Relaxed structures from a DFT study of these cases:
- solid FeMn(acac)3(hfac)2; molecular crystal, an ordered model of a disordered crystal
- gaseous FeMn(acac)3(hfac)2; an ordered model of a disordered crystal

They can include metastable forms, forms that only their symmetry keeps from distorting, and reference structures, such as a clean host or a free molecule. Many lattices were held, and may come from another functional.

The crystal (FeMnC25H23O10F12, net moment 20 μB), relaxed in rev-vdW-DF2 with the lattice free:
{"group": "P-1", "cell": {"a": 9.483, "b": 11.856, "c": 16.168, "alpha": 99.94, "beta": 99.39, "gamma": 112.41}, "sites": [["C", "2i", 0.0168, 0.8282, 0.0493], ["C", "2i", 0.0251, 0.4698, 0.7749], ["C", "2i", 0.0481, 0.5273, 0.1566], ["C", "2i", 0.053, 0.6941, 0.5855], ["C", "2i", 0.0676, 0.982, 0.3446], ["C", "2i", 0.0895, 0.0868, 0.6329], ["C", "2i", 0.0981, 0.7954, 0.7411], ["C", "2i", 0.107, 0.972, 0.0888], ["C", "2i", 0.1167, 0.6971, 0.5067], ["C", "2i", 0.1498, 0.776, 0.6664], ["C", "2i", 0.1623, 0.9177, 0.3307], ["C", "2i", 0.1653, 0.4381, 0.7838], ["C", "2i", 0.1925, 0.5173, 0.1631], ["C", "2i", 0.2084, 0.8944, 0.8209], ["C", "2i", 0.2302, 0.0367, 0.0532], ["C", "2i", 0.2766, 0.5369, 0.0921], ["C", "2i", 0.2996, 0.9729, 0.303], ["C", "2i", 0.332, 0.164, 0.0903], ["C", "2i", 0.3931, 0.632, 0.6573], ["C", "2i", 0.4018, 0.8997, 0.2921], ["C", "2i", 0.4041, 0.2286, 0.512], ["C", "2i", 0.4199, 0.4382, 0.5889], ["C", "2i", 0.4677, 0.2261, 0.0489], ["C", "2i", 0.4928, 0.5648, 0.6356], ["C", "2i", 0.4978, 0.3632, 0.5636], ["F", "2i", 0.0097, 0.2052, 0.0387], ["F", "2i", 0.0939, 0.1858, 0.5992], ["F", "2i", 0.1027, 0.768, 0.0819], ["F", "2i", 0.1191, 0.0072, 0.5743], ["F", "2i", 0.1247, 0.2193, 0.9311], ["F", "2i", 0.2114, 0.134, 0.7057], ["F", "2i", 0.3398, 0.783, 0.3063], ["F", "2i", 0.3901, 0.7422, 0.8949], ["F", "2i", 0.4276, 0.8858, 0.2113], ["F", "2i", 0.4535, 0.034, 0.6497], ["F", "2i", 0.4626, 0.1507, 0.9737], ["F", "2i", 0.469, 0.3348, 0.0316], ["Fe", "2i", 0.1868, 0.4482, 0.3315], ["H", "2i", 0.0009, 0.4523, 0.9017], ["H", "2i", 0.0208, 0.6625, 0.4476], ["H", "2i", 0.1286, 0.8235, 0.3407], ["H", "2i", 0.1603, 0.3795, 0.7218], ["H", "2i", 0.1684, 0.97, 0.8348], ["H", "2i", 0.1729, 0.3895, 0.8353], ["H", "2i", 0.1754, 0.6326, 0.5014], ["H", "2i", 0.2044, 0.7921, 0.5102], ["H", "2i", 0.2046, 0.8514, 0.8761], ["H", "2i", 0.2111, 0.5559, 0.0377], ["H", "2i", 0.2498, 0.9856, 0.9969], ["H", "2i", 0.2668, 0.5699, 0.6337], ["H", "2i", 0.271, 0.8372, 0.6689], ["H", "2i", 0.2741, 0.5257, 0.7999], ["H", "2i", 0.2873, 0.213, 0.4753], ["H", "2i", 0.2917, 0.3954, 0.567], ["H", "2i", 0.2979, 0.4533, 0.0689], ["H", "2i", 0.3296, 0.9352, 0.814], ["H", "2i", 0.3887, 0.1676, 0.5572], ["H", "2i", 0.3931, 0.6175, 0.1191], ["H", "2i", 0.4208, 0.7142, 0.6297], ["H", "2i", 0.4226, 0.6698, 0.7282], ["H", "2i", 0.4689, 0.2009, 0.468], ["Mn", "2i", 0.2165, 0.1814, 0.2535], ["O", "2i", 0.0218, 0.5095, 0.2984], ["O", "2i", 0.0472, 0.2666, 0.2541], ["O", "2i", 0.0657, 0.0166, 0.1527], ["O", "2i", 0.0897, 0.3863, 0.4249], ["O", "2i", 0.0938, 0.0929, 0.3384], ["O", "2i", 0.2637, 0.4968, 0.2295], ["O", "2i", 0.3297, 0.2378, 0.1566], ["O", "2i", 0.3515, 0.5974, 0.4168], ["O", "2i", 0.3545, 0.3693, 0.3387], ["O", "2i", 0.3548, 0.08, 0.2863]]}

A free molecule (25 C, 12 F, 1 Fe, 23 H, 1 Mn and 10 O atoms, net moment 10 μB), relaxed in rev-vdW-DF2:
72
pbc="F F F"
H 3.931 2.956 0.87
H -1.085 3.619 -2.059
H 2.335 -4.161 -1.91
H -1.32 -0.852 4.916
H -5.168 -0.969 0.131
H 3.032 0.029 2.479
H 4.326 1.279 2.498
H 4.619 -0.351 1.803
H 4.028 4.14 -2.418
H 3.893 4.702 -0.718
H 2.445 4.599 -1.774
H -0.277 2.208 -5.171
H -1.529 3.193 -4.331
H -1.775 1.443 -4.611
H 3.408 -2.603 -4.829
H 3.813 -3.947 -3.71
H 4.707 -2.392 -3.648
H -1.347 2.728 1.119
H -0.856 4.188 0.202
H 0.338 3.269 1.192
H 0.731 -3.398 0.979
H 0.859 -4.701 -0.247
H -0.606 -3.666 -0.139
F 0.899 -3.459 3.57
F 2.166 -1.794 4.241
F 0.406 -2.377 5.416
F -4.258 0.442 3.216
F -3.091 2.223 3.759
F -3.224 0.535 5.156
F -3.785 -2.78 3.005
F -5.503 -2.771 1.635
F -3.877 -4.22 1.347
F -3.967 2.251 -0.89
F -3.883 1.111 -2.765
F -5.572 0.833 -1.389
O 0.473 -1.109 2.106
O -1.731 0.618 1.948
O -2.112 -2.102 0.865
O -2.161 0.034 -0.92
O 2.914 -0.028 -0.178
O 2.612 1.955 -2.016
O 0.296 0.767 -3.051
O 2.559 -1.008 -2.914
C 3.486 2.245 0.175
C -0.543 2.682 -1.932
C 2.082 -3.102 -1.903
C -1.067 -0.624 3.885
C -4.085 -1.001 0.063
C 3.394 0.895 0.572
C 3.147 2.698 -1.108
C -0.378 1.858 -3.064
C 2.74 -2.277 -2.828
C -0.204 2.305 -0.632
C 1.101 -2.688 -0.99
C 0.041 -1.246 3.297
C -1.88 0.256 3.156
C -3.374 -1.951 0.808
C -3.413 -0.062 -0.731
O 0.376 1.166 -0.341
O 0.679 -1.461 -0.904
C 3.881 0.457 1.923
C 3.404 4.124 -1.511
C -1.03 2.217 -4.368
C 3.722 -2.859 -3.806
C -0.538 3.19 0.529
C 0.491 -3.686 -0.057
C 0.872 -2.224 4.147
C -3.119 0.862 3.839
C -4.152 -2.932 1.701
C -4.227 1.03 -1.447
Mn -0.729 -0.547 0.486
Fe 1.661 0.238 -1.724

A free molecule (25 C, 12 F, 1 Fe, 23 H, 1 Mn and 10 O atoms, net moment 10 μB), relaxed in rev-vdW-DF2:
72
pbc="F F F"
H 3.982 2.884 0.884
H -1.062 3.665 -2.013
H 2.35 -4.14 -1.929
H -1.35 -0.852 4.885
H -5.18 -0.997 0.174
H 3.045 -0.032 2.459
H 4.386 1.166 2.467
H 4.603 -0.468 1.751
H 3.953 4.659 -0.669
H 2.505 4.597 -1.729
H 4.082 4.121 -2.376
H -1.866 1.573 -4.534
H -0.336 2.21 -5.168
H -1.479 3.302 -4.304
H 3.406 -2.58 -4.858
H 3.822 -3.917 -3.734
H 4.7 -2.354 -3.673
H -0.795 4.199 0.257
H 0.397 3.245 1.215
H -1.299 2.735 1.16
H 0.742 -3.384 0.955
H 0.876 -4.69 -0.268
H -0.599 -3.667 -0.156
F 0.887 -3.44 3.541
F 2.146 -1.77 4.217
F 0.386 -2.361 5.388
F -4.28 0.567 3.14
F -3.033 2.239 3.833
F -3.304 0.469 5.106
F -3.795 -2.668 3.065
F -5.482 -2.824 1.665
F -3.793 -4.217 1.505
F -3.912 2.229 -1.029
F -4.069 0.938 -2.798
F -5.619 0.861 -1.244
O 0.454 -1.089 2.081
O -1.763 0.622 1.92
O -2.107 -2.112 0.862
O -2.197 0.009 -0.942
O 2.903 -0.063 -0.207
O 2.618 1.956 -2.007
O 0.284 0.816 -3.061
O 2.53 -0.99 -2.954
C 3.517 2.193 0.181
C -0.533 2.719 -1.904
C 2.083 -3.084 -1.929
C -1.094 -0.619 3.856
C -4.098 -1.027 0.084
C 3.407 0.838 0.554
C 3.174 2.674 -1.09
C -0.384 1.911 -3.05
C 2.729 -2.256 -2.86
C -0.189 2.317 -0.614
C 1.097 -2.677 -1.019
C 0.019 -1.231 3.269
C -1.91 0.259 3.128
C -3.371 -1.965 0.828
C -3.445 -0.09 -0.729
O 0.37 1.162 -0.346
O 0.659 -1.455 -0.939
C 3.901 0.368 1.892
C 3.455 4.102 -1.472
C -1.053 2.292 -4.339
C 3.72 -2.83 -3.833
C -0.491 3.191 0.565
C 0.499 -3.678 -0.08
C 0.854 -2.205 4.12
C -3.14 0.878 3.818
C -4.128 -2.922 1.766
C -4.279 0.983 -1.449
Mn -0.75 -0.543 0.458
Fe 1.645 0.246 -1.744
